Simulation summary

Calculations on one Mo atom on free-standing monolayer 1H-MoSe2 with one Mo vacancy with RPBE on r2SCAN+rVV10 geometries (remark: not checked against measurements; leaving the opening costs more) yield a barrier to pass through the sheet from its deepest site of 7.61 eV.